First-principles data

amorphous 2:1:3 indium-gallium-zinc oxide, In atom (bonded to 6 O; 3.72 Å from the defect) at an O vacancy (charge +2; the missing O was bonded to 2 In and 2 Zn; nearest metals Zn at 1.8 Å, In at 2.6 Å, Zn at 2.6 Å, In at 2.7 Å and In at 3.4 Å) | DFT (r2SCAN) (remark: such values missed their lab check, which had only other elements; a learned potential made the glass; includes a lasting rearrangement of the glass) | C_Q(¹¹⁵In): -249 MHz | ηQ: 0.61
initially bare amorphous HfO2, then modified (added HBr: 7.5 per nm²), recoil ejection of HfBr3 from the surface, kick along the outward normal to the group HfBr3 as a whole, which has 2 Hf-Br and 1 Hf-O bonds to the surface and whose Hf lies 1.29 Å below the highest atom, 1.19 nm² cell at 0 K, one trajectory after a recoil of 3.584 eV, the departing fragment being the kicked atoms with any ligands that hung on them, less any that have broken away | r2SCAN molecular dynamics (remark: may be off, as the trajectory didn't conserve energy well; a learned potential made the glass) | maximum decelerating force on the outgoing fragment: 2.47 eV/Å | upward displacement of the departing fragment at the peak retarding force: 0.44 Å
amorphous In-Ga oxide (In:Ga = 2:1), O atom (bonded to 3 In; 3.11 Å from the defect) at an O vacancy holding two H (charge +2; as one H on metal and a hydroxyl; the missing O was bonded to 2 In and 1 Ga; nearest metals Ga at 1.9 Å, In at 2.2 Å, In at 2.2 Å, In at 3.4 Å and In at 3.7 Å) | DFT (r2SCAN) (remark: such values missed their lab check; a learned potential made the glass) | C_Q(¹⁷O): 3.34 MHz | ηQ: 0.30
C2H4* → 2 CH2* on Al-terminated Ni2Al3(10-11) | harmonic transition-state theory on optB88-vdW//rev-vdW-DF2 (remark: the same calculation in rev-vdW-DF2 missed its lab check on barriers) | log10 of the forward rate constant in s⁻¹ at 200 °C: -4.1 | log10 of the forward rate constant in s⁻¹ at 300 °C: -1.0 | log10 of the forward rate constant in s⁻¹ at 400 °C: 1.1 | log10 of the site-normalized backward rate constant in s⁻¹ at unit coverages, 300 °C: -4.1 | log10 of the reaction probability per gas-surface collision at 300 °C: -3.0
2H-MoSe2 (P63/mmc), Ca on Mo's site | DD-RSH-CAM | zero-phonon line energy E_ZPL for capture of a hole by the defect with charge -2: 0.94 eV | Franck–Condon shift for hole capture at charge -2: 0.03 eV | peak emission energy Eem for hole capture at charge -2 (if radiative): 0.91 eV | emission FWHM at room temperature for hole capture in charge state -2: 0.09 eV
alpha-Al2O3, v_{O}–F_{O} complex, total spin moment of 0 μB in the +3 charge state and 1 μB in the +2 charge state, with a metastable structure in the +3 charge state | r2SCAN + one-dimensional multiphonon theory with HSE06 coupling (remark: the pair isn't bound at some charges; other routes probably dominate; the repulsion is overstated; such values missed their lab check badly, and real capture can be far faster) | σp (direct multiphonon, 300 K, q = +2): 1.3e-24 cm²
OH + H on Si(100)-(2×1), one each per dimer, OH same-side along the row, one impact of a neutral 25 eV Ar atom, 0° incidence, aim 0.1 Å from the highest Si atom, line of flight 0.97 Å from H at +2.0 Å and 0.73 Å from O at +1.5 Å relative to the top, T_slab = 0 K | r2SCAN molecular dynamics (remark: not checked against measurements; a longer run might end differently; one trajectory, not a mean) | count of broken slab bonds among the remaining atoms after relaxation: 5 | number of new slab bonds among the atoms that stay, after relaxing: 5
cubic W (#229), copper atoms randomly occupying tungsten lattice sites, concentration of 3.0 per 100 host sites, no thermal vibrations, isotropic average | LDA + Kubo-Greenwood on PBEsol geometries (remark: spin-orbit coupling, which is left out, would probably raise it) | residual electrical resistivity: 22.1 μΩ-cm | residual resistivity per unit defect concentration: 7.4 μΩ cm per % of sites